First-principles data

Crystal  Symmetry  System  Method  Remark  Result
amorphous Ga2O3  -  O atom (bonded to 3 Ga; 3.18 Å from the defect) at an O vacancy holding two H (charge 0; as two H on metals; the missing O was bonded to 4 Ga; nearest metals Ga at 1.8 Å, Ga at 2.1 Å, Ga at 2.2 Å, Ga at 2.3 Å and Ga at 3.2 Å)  LAK on r²SCAN geometries  such values missed their lab check; a learned potential made the glass  quadrupole coupling C_Q of ¹⁷O 5.41 MHz
SiCl(SH)⁺ → SH⁺ + SiCl (gas phase)  -  -  ωB97M-V//ωB97X-D3(BJ)  not checked against measurements  dissociation energy at 0 K 4.99 eV
gas-phase reaction IrCp(CO)(SMe2) → IrCp(CO) + Me2S  -  -  PBE0-D3(BJ)  -  Ir-S distance to the leaving ligand in the reactant 2.249 Å; total Wiberg-Mayer bond order to the leaving ligand 0.61; relaxed force constant of the bond that breaks 212 N/m; Bader charge on the leaving ligand in the reactant 0.18 e; electronic dissociation energy to unrelaxed fragments 236 kJ/mol
HCOO adsorbed on Mo(110) in the presence of 1.7 preadsorbed ethylbenzene molecules per nm²  -  1.75 nm² cell, PhEt: ethylbenzene  optB88-vdW//rev-vdW-DF2  the same calculation in rev-vdW-DF2 missed its lab check on clean surfaces; the search may have missed a lower arrangement of the layer; the clean surface's cell may differ in width  change in adsorption energy from the clean surface (positive if weaker) -0.12 eV
amorphous SiO2 surface model (OH coverage = 4.1 nm⁻²)  -  band of the O-H stretch of weakly hydrogen-bonded OH bonded to Si (the higher in wavenumber of 2 such; one mode per cell) at the reacting site before the step O-H* + O-MoCl4* → (O)2MoCl3* + HCl (earlier: MoCl5 binds at O-H and loses Cl as HCl), 1.5 nm² supercell  DFT (PBEsol)  not checked against measurements; one small patch, and a learned potential made the glass  infrared intensity (per cell, field normal to the surface) 100 km/mol
amorphous InGaZnO4 of low density (5.24 g/cm³)  -  In atom (bonded to 5 O at 2.09 to 2.17 Å), defect-free, quenched sample 3  LAK on r²SCAN geometries  such values missed their lab check, which had only other elements; a learned potential made the glass  quadrupole coupling C_Q of ¹¹⁵In 245 MHz
tungsten (W)  Im-3m  free-standing 2.92 nm thick (110) film, d = 13 ML, current parallel to [001], T = 300 K  PBEsol on rescaled r²SCAN geometries  not checked against measurements  ballistic conductance per width 39.5 G₀/nm; ballistic conductance per cross-sectional area 1.06 ×10¹⁵ S/m²; ratio to the bulk's ballistic conductance per area 1.07; ratio to the bulk's conductivity (at the same constant relaxation time) 0.941
clean TiN(100) surface  -  reaction HexSH → SH* + C6H13* (HexSH = hexanethiol), 1.16 nm² surface unit cell  RPBE//r²SCAN+rVV10  r2SCAN+rVV10 missed its lab check on barriers; crowded by its periodic images  activation barrier (from the adsorbed state) 0.95 eV; transition-state energy (relative to the separated reactants) 1.26 eV